[r2SCAN meta-GGA] AlCoV2 in I4/mmm, neutral vanadium vacancy (Vac_V) (next to 5 Al, 4 Co and 5 V), 32-atom cell, from the pure elements (remark: doubtful: it includes the strain energy of another functional's geometry): formation energy = 2.98 eV
[HSE06 hybrid DFT] Mo2VTi2, (0001)-oriented slab, about 14 Å thick (on the ordered crystal's own axes), with Sc for the outermost Ti: electronic DOS in a window of about ±0.2 eV centered on the Fermi energy = 0.598 states/eV per atom
[r2SCAN+SOC] Nb2Ta4C5 in C2/m, (110) face, 4.5 Å film: vacuum work function = 3.64 eV
[DFT (PBEsol)] Co5Mn in P4/mmm (remark: doubtful): C13 = 186.6 GPa, C33 = 341.0 GPa, C44 = 188.1 GPa, maximum local spin moment = 1.642 μB, νH = 0.269, aggregate compressional wave velocity VP = 6.623 km s⁻¹
[DFT-LDA] Au4ZrSc5 in P4/mmm, (101) face, 9.8 Å film (remark: doubtful: it includes the strain energy of another functional's geometry): surface energy = 1.71 J/m2
[v2-sregTM] SrMg2Bi2 in C2/m, (110) surface, 9.0 Å film: EA = 3.57 eV
[SevenNet-l3i5 (machine-learned potential)] IrPdNi2Si2 in P4mm: C44 = 47.70 GPa, νH = 0.394, aggregate compressional wave velocity VP = 5.639 km s⁻¹, polycrystalline shear wave velocity = 2.362 km s⁻¹, Debye temperature from elastic wave velocities = 341.0 K
[HISS] SnFeLaSrO6 in Pc (remark: not the ground state): computed width of the largest electronic gap close to EF = 4.231 eV, computed energy of the lowest unoccupied state relative to the highest occupied state = 4.231 eV, maximum local spin moment = 4.241 μB
[r2SCAN+D3(BJ)] Hf3SSe5 in Cm (remark: doubtful): average electron effective mass = 0.51 m₀
[MACE-MPA-0 (machine-learned potential)] FePdCl4 in I-4, neutral palladium vacancy (V_Pd), 24-atom cell, from the pure elements: formation energy = -0.16 eV
[DFT (PBEsol)] ZnRh2Ir in I4/mmm: volume per atom = 13.6 Å³/atom
[DFT (PBEsol)] Zr5Ge3O in P63/mcm, neutral oxygen vacancy (V_O), 36-atom cell, from the pure elements: formation energy = 5.09 eV
[r2SCAN meta-GGA] Ge2BiGaTe5 in R3m, aluminum on the germanium site (Al_Ge) (site 1 of 2), 25% Al: electronic DOS in a window of about ±0.4 eV centered on the Fermi energy = 0.286 states/eV per atom
[HSEsol] InPt5 in C2/m, (010) face, 8.5 Å film (remark: doubtful: it includes the strain energy of another functional's geometry): surface energy = 2.24 J/m2
[N12] Ga3PAsSb in P3m1, neutral phosphorus on the gallium site (P_Ga) (next to 3 As and 1 P), 36-atom cell (remark: doubtful): net spin magnetization integrated over the cell = 0.116 μB, maximum local spin moment = 0.013 μB
[HSE06 hybrid DFT] MnAlF5 in Cmcm, Ga substituting for Al, 1 in 6: energy of substitution = 3.86 eV
[r2SCAN meta-GGA] Fe3Ta2Ti in P4/mmm, neutral iron vacancy (V_Fe) (14-fold site), 24-atom cell (remark: doubtful): mean radial displacement of the defect's first coordination shell (positive outward) = -0.017 Å, largest displacement magnitude among host-lattice atoms = 0.052 Å
[r2SCAN+SOC] ZrAg2 in I4/mmm, (100) surface, 7.0 Å film: electronic DOS in a window of about ±0.2 eV centered on the Fermi energy = 0.938 states/eV per atom
[rev-vdW-DF2] CdCu2SiSe3Te in Cm, (010) face, 4.1 Å film: EA = 4.09 eV
[r2SCAN meta-GGA] V2Mo in I4/mmm: E_f = -0.09 eV atom⁻¹
[r2SCAN meta-GGA] rock-salt ScSe in Fm-3m, Te substituting for Se, 1 in 16: electronic DOS in a window of about ±0.4 eV centered on the Fermi energy = 0.628 states/eV per atom
[rMS-RPBEl] NiCu2Al in I-4m2, neutral Al-on-Ni antisite, 32-atom cell: electronic DOS in a window of about ±0.4 eV centered on the Fermi energy = 0.395 states/eV per atom
[r2SCAN+SOC] Au2GeSb in R-3m, (11-20) surface, 5.9 Å film: vacuum work function = 4.76 eV
[vdW-DF2] Zn3S2Te in Imm2, neutral Te-on-S antisite, 30-atom cell, from the pure elements (remark: doubtful: it includes the strain energy of another functional's geometry): formation energy = 2.20 eV
[r2SCAN meta-GGA] AlZr2HfC in Cmc21: electronic DOS in a window of about ±0.4 eV centered on the Fermi energy = 0.599 states/eV per atom, ΔE_mix vs. Cmcm Zr3AlC and Cmcm Hf3AlC = 0.580 meV atom⁻¹
[DFT-LDA] Zn3Ca2Ge in Pmc21, (110) face, 7.6 Å film: vacuum work function = 3.69 eV
[EAM (force field)] Ag3Au2Mg2 in C2/m: Voigt–Reuss–Hill shear modulus = 21.39 GPa, isotropic Young's modulus in the Voigt–Reuss–Hill (VRH) scheme = 59.16 GPa, νH = 0.383, aggregate compressional wave velocity VP = 3.357 km s⁻¹, polycrystalline shear wave velocity = 1.462 km s⁻¹, Debye temperature from elastic wave velocities = 187.0 K
[PET-OMat-S (machine-learned potential)] CrNa3O4 in I-42m, (100) face, 7.5 Å film: surface energy = 0.67 J/m2
[r2SCAN meta-GGA] PtIn2 in Fm-3m, Sb substituting for Pt, 1 in 8: energy of substitution = 1.53 eV
[r2SCAN meta-GGA] Na3H2I, (100) film, about 9 Å thick (on the ordered crystal's own axes): ionisation energy = 5.01 eV
[r2SCAN+rVV10] Ag2MnSnS4 in I-42m, Pb substituting for Ag, 1 in 8: energy of substitution = 0.62 eV
[PET-OMat-S (machine-learned potential)] Cu2GeSeTe2 in Imm2: Voigt–Reuss–Hill shear modulus = 19.76 GPa, isotropic Young's modulus in the Voigt–Reuss–Hill (VRH) scheme = 52.65 GPa, νH = 0.332, aggregate compressional wave velocity VP = 3.697 km s⁻¹, polycrystalline shear wave velocity = 1.855 km s⁻¹, Debye temperature from elastic wave velocities = 209.8 K